First-principles data

Formula; Symmetry; Case; Method; Result
AgCd2InSe4; I-42m; -; PET-OMAD-S (machine-learned potential); "lowest Γ-point phonon frequency excluding acoustic modes (imaginary reported as negative) 37.45 1/cm; directionally averaged lattice thermal conductivity κ_L at room temperature 3.127 W/mK; κ_lat ⊥ c at room temperature 3.113 W/mK; κ_L along the c axis at room temperature 3.154 W/mK; lattice thermal conductivity (κ_xx + κ_yy + κ_zz)/3 at room temperature with one isotope per element 3.151 W/mK"
MgScCu4; F-43m; uniaxial strain ∥ [111]: +2%; r²SCAN; lowest Γ-point phonon frequency excluding acoustic modes (imaginary reported as negative) 116.6 1/cm
TaRuGe; P-6m2; -; SCAN; "DOS near E_F (about ±0.2 eV) 0.452 states/eV per atom; Fermi-surface average of v_F 6.374 10⁵ m/s"
Ti6Mn3TlCd2; Cmmm; -; r²SCAN; lowest Γ-point phonon frequency excluding acoustic modes (imaginary reported as negative) 78.37 1/cm
Ba3SSe2; P-3m1; -; PBEsol; volume per atom 33.9 Å³/atom
Cd3SnSe4; Pm-3m; -; r²SCAN; incompressibility 66 GPa
CoPt2Ni; P2/m; +2.4% (001) biaxial strain; PBEsol+DMFT; "largest lasting magnetic moment of any d shell in the paramagnetic regime 1.760 Bohr magnetons; instantaneous d-shell moment (maximum over sites) 1.945 Bohr magnetons; quasiparticle mass renormalization 4.551"
LiBiS2; R-3m; +1.5% (0001) biaxial strain; evGW@r²SCAN; calculated bandgap 2.15 eV
SbNbO4; Cmc2_1; -; SevenNet-0 (machine-learned potential); highest zone-center phonon frequency of the computed cell 809.6 1/cm
2H-NbSe2; P63/mmc; +4.5% shear strain between [1-100] and [0001]; HSE06+D3(BJ); "DOS near E_F (about ±0.2 eV) 0.728 states/eV per atom; E_strained − E_unstrained 1.428 meV atom⁻¹; shear component of the stress tensor 0.374 GPa"
NOIF4; I4cm; 3 GPa; HSE06+D3; calculated lowest direct band-gap energy E_dir 2.237 eV
YZrN2; R-3m; -; r²SCAN+D3(BJ)+SOC; volume per atom 13.0 Å³/atom
In4PAsN2; P-42m; -; r²SCAN; "elastic stiffness c44 43.83 GPa; VRH Poisson's ratio 0.323; Vickers hardness (empirical model) 5.443 GPa; longitudinal sound velocity v_l (polycrystalline) 4.824 km/s; shear sound speed (polycrystalline) 2.467 km/s; Θ_D (elastic) 299.2 K"
TiRuZnSn; I-4m2; -; PBEsol; "polycrystalline shear modulus in the Voigt-Reuss-Hill approximation 28.73 GPa; VRH Young's modulus 81.37 GPa; elastic stiffness c11 223.1 GPa; elastic stiffness c12 120.5 GPa; elastic stiffness c13 146.5 GPa; elastic stiffness c33 182.5 GPa"
Pb3Ge5; Amm2; -; HSE06; calculated bandgap 0.00 eV
Au2CdSnSeSTe2; Cm; -; r²SCAN; calculated bandgap 0.24 eV